Calculated properties

An ordered monolayer of the alkene C12H7F17 (Si-H* + R-CH=CH2 → Si-CH2CH2R*, R = 1H,1H,2H,2H-perfluorodecyl) on H/Si(110) (1 ML, on-top sites) was studied in rev-vdW-DF2 (remark: not checked against measurements; a small difference, which magnifies errors), where its grafting energy per additional molecule between grafting densities of 2.39 and 3.19 nm⁻² (negative = favourable) equals -2.1 eV.
Within r2SCAN+rVV10 on rev-vdW-DF2 geometries, an ordered monolayer of the amine C18H39N (R-NH2 → RNH2*, R = octadecyl) on unpassivated (110) face of rutile-structured GeO2 (remark: not checked against measurements; sensitive to the slab's thickness; a small difference, which magnifies errors; at one density or more, not every molecule is bonded to the surface) is found to have a grafting energy per additional molecule between grafting densities of 3.74 and 4.20 nm⁻² (negative = favourable) of -1.4 eV.